{"compound": "reaction 3 Ni(CH2CHCH2)Cp(g) + 1/2 [AlCl3]2(g) + 9/10 H2(g) → Ni3Al(s) + 24/5 CpH(g) + 3 HCl(g)", "method": "optB88-vdW//rev-vdW-DF2", "remark": "this method missed its lab check, putting depositions too far uphill", "reaction energy without zero-point or thermal corrections [eV]": 1.45, "ΔG_rxn (200 °C, each gas at 1 bar) [eV]": -1.00, "ΔG_rxn (300 °C, each gas at 1 bar) [eV]": -1.48, "ΔG_rxn (400 °C, each gas at 1 bar) [eV]": -1.93}
{"compound": "gas-phase dissociation HfCpH3⁺ (rearranged) → HfCpH2 + H⁺", "method": "ωB97M-V//ωB97X-D3(BJ)", "remark": "not checked against measurements", "dissociation energy at 0 K [eV]": 8.85}
{"compound": "one B atom replacing one Si atom 3.1 Å under the Si-terminated (011) face of PtSi", "system": "b < a < c setting", "method": "r2SCAN+rVV10 on rescaled rev-vdW-DF2 geometries", "remark": "the same calculation in rev-vdW-DF2 missed its lab check on pure metals", "ΔE_sub (B from BH3(g) − 3/2 H2(g), Si to Si(s)) [eV]": 0.33, "seg. energy (ref. like site at depth 5.1 Å, negative favors this site) [eV]": -0.07}
{"compound": "the gas-phase dissociative ionization e⁻ + chd → C6H7⁺ (SMILES [CH]1C=CC=CC1) + H + 2 e⁻", "system": "parent molecule: 1,3-cyclohexadiene", "method": "r2SCAN-D4//ωB97X-D3(BJ)", "thermochemical threshold Eth(0 K) [eV]": 9.66}